Simulation summary

r²SCAN with HSE06 band edges gives a germanium-on-boron substitution (Ge_B) in CaB₄O₇ (space group Pmn2₁) (site 4b at 0.12 0.67 0.49) a transition level above valence band (+1/-1) of 4.79 eV, a transition level below conduction band (+1/-1) of 3.80 eV, a transition level above valence band (-1/-3) of 7.08 eV and a transition level below conduction band (-1/-3) of 1.51 eV.
r²SCAN predicts that the LaRhGe₂ (001) surface (space group Cmcm) (outermost layer LaRhGe₂, subsurface LaRhGe₂) has a tensile surface stress averaged over directions of 1.8 N/m.